DFT results

r2SCAN+rVV10 gives PEt3 adsorbed on α-cristobalite SiO2(101) with 4.9 single silanols per nm² (coverage 0.61 per nm², intact) (remark: this method missed its lab check) an E_ad (negative values indicate attraction to the surface) of -0.86 eV. B2GP-PLYP-D3(BJ)//ωB97X-D3(BJ) predicts that electron-impact ion-pair formation from gas-phase SiFClBrI giving SiClBrI⁺ and F⁻ (remark: not checked against measurements) has a thermochemical threshold E_th(0 K) of 10.43 eV. r2SCAN predicts that an In atom (bonded to 6 O; 3.61 Å from the defect) at interstitial H (charge -1; as H on metal; nearest metals Zn at 1.6 Å, Zn at 1.7 Å, In at 3.0 Å, Zn at 3.3 Å and In at 3.4 Å) in a-InZnO (In:Zn = 2:1) (remark: not checked against measurements; a learned potential made the glass; usually not the lowest form at this charge; without the cell's charged background, about 0.2 eV higher per unit of positive charge; with the core hole its sign may differ) has a ΔE_B(In 1s, initial state) with respect to the pristine-film In average of -0.07 eV and an initial-state contribution to the In 1s binding energy shift, referenced to the same atom with no defect present of 0.01 eV. LDA predicts that wurtzite GaN with Mg on 25% of the cation sites and Ta on 12.5% of the cation sites (stress-free, one quasi-random Ga30Mg12Ta6N48 cell, uniform polarization reversal through the layered hexagonal structure) (remark: not checked against measurements) has a polarisation switching barrier of 195.3 meV per formula unit, an energy offset of the reversed-polarization state from the starting state, without dopant migration of 1.3 meV per formula unit and a P_s = ΔP/2 along the c axis of 127.3 μC/cm2. rev-vdW-DF2//r2SCAN+rVV10 gives the reaction Ru(tmm)(CO)3 → Ru(CO)3* + tmm* (Ru(tmm)(CO)3 = tricarbonyl(trimethylenemethane)ruthenium) at a full inhibitor layer of butylphosphonic acid (bound by BuPO3H2 → PC4H10O3* + ½ H2; 5.4 per nm²) on bare Cu(111) (1.48 nm² cell) (remark: not checked against measurements; a surface atom is drawn up, over an unknown barrier; from a constrained structure, not a true saddle; its electronic state is in doubt) an E_TS relative to the separated reactants of 2.95 eV, an E_TS − E_IS, with the adsorbed state as initial state (IS) of 3.25 eV and a shift of the transition-state energy by the inhibitor, inhibited less uninhibited surface, each at its best site of 2.95 eV. rev-vdW-DF2 predicts that the SiHN(CH3)2 adsorbate on the Si termination of hexagonal MoSi2(10-11) has a d_min(N–Si), adsorbate N to surface Si of 1.94 Å, a d_min(Si–Mo), adsorbate Si to surface Mo of 2.58 Å, a shortest adsorbate-surface Si-Si bond length of 2.65 Å, a C–N bond length in the adsorbate of 1.49 Å, a N–Si bond length in the adsorbate of 1.99 Å and a Si–H bond length in the adsorbate of 1.50 Å. r2SCAN+rVV10 predicts that the reaction MoOCl4* + H2 → MoHCl4(OH)* on amorphous Al2O3 with 7.2 OH per nm², carrying the product of MoCl5 → MoCl4* + Cl* (with one of the surface's O pulled off it and onto the Mo in the product's settled form, so that the unit has no bond to the surface) (slab cell with a surface area of 1.11 nm²) (remark: one patch of a glass that a learned potential made; the precursor's own reaction is doubtful; the slab has a lower form) has a Bader charge on the reacting O atom in the transition state of -0.98 e and a Bader charge on the reacting Mo atom in the transition state of 2.17 e. PBEsol gives the step along [1-10] on the (110) surface of nickel monoaluminide (Pm-3m) (unreconstructed single-layer step, vicinal (2 2 -1) surface, terrace width 5.7 Å, second most stable edge termination in PBEsol at mid-range chemical potentials, lowest-coordinated atom Ni (CN 7), deficit of 0.5 Al atoms per period relative to bulk and terraces) (remark: such dipoles came out smaller than the few measured ones) a dipole moment per step-edge period μ_step (positive for a work function decrease) of 0.097 D.